DFT results

4H-Ge (P63/mmc), (0001) surface, 20.0 Å film, hydrogen-capped / LDA / E_surf with the bulk solid and H2 molecules as reference states 0.148 J/m2
Sr2NCl (strontium nitride chloride) (R-3m), carbon replacing nitrogen (C_N), 1 in 7 / PBE / total spin magnetic moment of the cell 0.999 μB / largest single-site spin moment (m_max) 0.311 μB
HfZrS2Te2, sheet / PBEsol / lattice parameter a 3.625 angstrom / b-axis lattice constant 6.520 angstrom / mean nearest-neighbour (NN) spacing 2.648 angstrom / thickness between the outermost atoms 3.868 angstrom / average distance d_avg from Te to the 3 nearest atoms 2.880 angstrom
(100)-oriented TaNbN surface (P4/nmm), 6.3 Å film / r²SCAN / mean density of states in a window of roughly ±0.2 eV centred on EF 0.697 states/eV per atom